C20H18B2N2O12 (space group P-1, No. 2); r2SCAN+rVV10; N quadrupolar coupling magnitude: 0.963 MHz; maximum nitrogen nuclear quadrupole resonance (NQR) frequency: 0.788 MHz
Li2CdRuF8 (space group Cmmm, No. 65); r2SCAN shifted to the HSE06 gap; threshold energy for direct absorption of 1 per micrometer: 4.07 eV; theoretical optical absorption onset relative to E_g: 1.15 eV; threshold energy for direct absorption of 10 per micrometer: 6.31 eV; 589 nm absorption coefficient due to k-conserving transitions: 0.00 per μm; ideal solar cell efficiency for a 0.5 μm thick absorber with direct absorption only: 0.1 %
ThNi2Al3 (space group P6/mmm, No. 191); r2SCAN meta-GGA; unscreened Drude ħω_p: 4.85 eV; minimum unscreened plasma energy over polarizations: 4.45 eV; position of the lowest plasmon resonance: 15.29 eV; absorptance averaged over the solar spectrum in the opaque limit: 43 %; daylight transmission at 10 nm thickness: 25 %; hyperbolic bandwidth: 0.00 eV
K8Au2OSe (space group Cmmm, No. 65); r2SCAN meta-GGA; unscreened Drude ħω_p: 1.31 eV; minimum unscreened plasma energy over polarizations: 0.97 eV; position of the lowest plasmon resonance: 1.34 eV; extent of the optically clear region above the plasmon energy: 0.69 eV; absorptance averaged over the solar spectrum in the opaque limit: 74 %; daylight transmission at 10 nm thickness: 73 %
Zr6AgAs2 (space group P-62m, No. 189); r2SCAN meta-GGA; mean net atomic charge of Zr from Bader analysis: 0.96 e; mean net atomic charge of Ag from Bader analysis: -2.00 e; mean net atomic charge of As from Bader analysis: -1.88 e
LaNi2B (space group P6_222, No. 180); r2SCAN meta-GGA; spectral reflectance R(λ) at 450 nm: 57 %; spectral reflectance R(λ) at 550 nm: 57 %; spectral reflectance R(λ) at 633 nm: 59 %; spectral reflectance R(λ) at 650 nm: 60 %
CaCu4Ga8 (space group I4/mmm, No. 139); r2SCAN meta-GGA; main component V_zz of the EFG tensor at Ca: 0.55 ×10²¹ V/m²; asymmetry parameter η of the Ca EFG tensor: 0.00; Ca quadrupolar coupling magnitude: 0.540 MHz; maximum calcium nuclear quadrupole resonance (NQR) frequency: 0.116 MHz; main component V_zz of the EFG tensor at Cu: -1.72 ×10²¹ V/m²; asymmetry parameter η of the Cu EFG tensor: 0.29
Ca3Au2Si3 (space group Cmcm, No. 63); r2SCAN meta-GGA; nearest-neighbour spacing d(Si–Si): 2.30 Å; distance between the nearest gold and silicon atoms: 2.50 Å; distance between the nearest calcium and silicon atoms: 3.06 Å; distance between the nearest calcium and gold atoms: 3.08 Å